Computed values

crystal; system; theory; remark; result
a regular O atom (as a self-trapping site) near the interface of amorphous HfO2 on amorphous In3GaZn2O8; 6.2 Å into the amorphous HfO2 from interface 2, at a site bonded to 2 Hf; HSE06 hybrid DFT; "one site in one model; this method missed its lab check"; Fermi-contact term A_iso for O-17, atom of highest spin density, q = +1 -43.1 MHz
O_i near the a-HfO2/a-SiO2 interface; 1.8 Å into the amorphous HfO2 from interface 2, bonded to 4 Hf at charge +2, bonded to 2 Hf + 1 Si at charge -2; HSE06 hybrid DFT; "one site in one model; the defect moves or rebonds away from this site; this method missed its lab check"; Fermi-contact term A_iso for O-17, atom of highest spin density, q = -1 -64.4 MHz
O_i near the a-HfO2/a-InGaZn4O7 interface; 3.1 Å into the amorphous InGaZn4O7 from interface 1, bonded to 1 Ga + 1 In + 2 Zn at charge 0, bonded to 1 Ga + 1 In + 2 Zn at charge -2; HSE06 hybrid DFT; "one site in one model; this method missed its lab check"; Fermi-contact term A_iso for O-17, atom of highest spin density, q = -1 -65.7 MHz
Sn_Ga with added F near the a-Al2O3/a-InGaZnO4 interface; 0.6 Å into the amorphous InGaZnO4 from interface 1; HSE06 hybrid DFT; "one site in one model; this method missed its lab check"; Fermi-contact term A_iso for O-17, atom of highest spin density, q = +1 -51.3 MHz
O vacancy with added NH near the interface of amorphous Al2O3 on bixbyite In2O3(001); 0.1 Å into the amorphous Al2O3 from interface 1; HSE06 hybrid DFT; "one site in one model; this method missed its lab check"; Fermi-contact term A_iso for O-17, atom of highest spin density, q = +2 -28.7 MHz
Mg_Ga+H near the a-SiO2/a-InGaZnO4 interface (model 2); 3.9 Å into the amorphous InGaZnO4 from interface 1; HSE06 hybrid DFT; "one site in one model; this method missed its lab check"; Fermi-contact term A_iso for O-17, atom of highest spin density, q = +1 -57.1 MHz
Al2=O• dangling bond near the a-Al2O3/1L MoS2 interface; 1.7 Å into the amorphous Al2O3 from interface 1; HSE06+D3(BJ); "one site in one model; this method missed its lab check"; Fermi-contact term A_iso for O-17, atom of highest spin density, q = 0 -47.3 MHz
Ga vacancy with added 3 H near the interface of amorphous Al2O3 on amorphous InGa3Zn2O8; 2.2 Å into the amorphous InGa3Zn2O8 from interface 1; HSE06 hybrid DFT; "one site in one model; this method missed its lab check"; Fermi-contact term A_iso for O-17, atom of highest spin density, q = +1 -86.3 MHz